{"formula": "O1 Zr2", "sg": "P4₂/mnm, No. 136", "case": "(001) surface, 8.1 Å film", "xc": "r2SCAN+D3(BJ)-ATM", "surface energy [J/m²]": 2.1}
{"formula": "Co1 Ni2 Pt1", "sg": "P4/mmm, No. 123", "case": "neutral Ni_Pt, 32-atom cell", "xc": "PBEsol", "density of states within about 0.4 eV of the Fermi level [states/eV per atom]": 1.356, "spin polarisation near the Fermi level [%]": -64.38, "net spin moment of the cell [μB]": 29.31, "largest spin moment on one atom [μB]": 1.843}
{"formula": "Mg3Zn2Sn", "sg": "P4/mmm", "case": "neutral Zn vacancy, 54-atom cell, from the pure elements", "xc": "BLYP", "remark": "doubtful: it includes the strain energy of another functional's geometry", "formation energy [eV]": 0.0}
{"formula": "Ga4 Rh5 Ta1", "sg": "P4/mmm, No. 123", "xc": "HSE06", "density of states within about 0.4 eV of the Fermi level [states/eV per atom]": 0.246}
{"formula": "BaAg2Te2", "sg": "Pnma", "xc": "HSE06", "calculated widest gap near the Fermi level [eV]": 1.457, "calculated gap between filled and empty levels [eV]": 1.457}
{"formula": "Cd1 Ga2 Se2 Te2", "sg": "C2, No. 5", "case": "neutral V_Cd, 35-atom cell", "xc": "PBEsol", "calculated widest gap near the Fermi level [eV]": 1.066, "calculated gap between filled and empty levels [eV]": 0.000}
{"formula": "Rb2 Te5", "sg": "C2/m, No. 12", "case": "(001) surface, 15.3 Å film", "xc": "LDA", "electron affinity [eV]": 3.2}
{"formula": "As1 Ga4 In1 Sb4", "sg": "Cm, No. 8", "case": "neutral V_Ga (site 2 of 4), 30-atom cell, from the pure elements", "xc": "HSE06", "remark": "doubtful: it includes the strain energy of another functional's geometry", "formation energy [eV]": 3.0}
{"formula": "L12 TiRh₃", "case": "Cu_Rh, 16.7% Cu", "xc": "PBEsol", "density of states within about 0.4 eV of the Fermi level [states/eV per atom]": 0.832}
{"formula": "K1 P1", "sg": "P2₁2₁2₁, No. 19", "case": "(100) surface, 15.0 Å film", "xc": "PBEsol+D3(BJ)", "remark": "doubtful: it includes the strain energy of another functional's geometry", "surface energy [J/m²]": 0.7}
{"formula": "NiAu2Zn", "sg": "P4mm", "case": "(110) surface, 4.0 Å film", "xc": "HSE06", "work function [eV]": 4.8}
{"formula": "Fe1 Ge1 O1 Se1", "sg": "Pca2₁, No. 29", "xc": "HSE06", "remark": "not the ground state", "net magnetic moment [μB per atom]": 1.0}